Simulation summary

crystal; system; theory; remark; vertical level above valence band of Si0.5Ge0.5 (charge +1 to 0) [eV]; relaxation energy after the vertical transition (charge +1 to 0) [eV]; mass-weighted displacement ΔQ between the charge states (+1/0) [amu^½ Å]
germanium vacancy (V_Ge) near the interface of SiO₂ with (001)-oriented Si₀.₅Ge₀.₅ biaxially strained to match silicon; 4.9 Å into Si₀.₅Ge₀.₅ from interface 2, local environment 2 Ge + 2 Si; hybrid DFT (HSE06); "one site in one model; one charge is only metastable; not converged with the cell's size; this method missed its lab check"; -0.08; 0.16; 8.5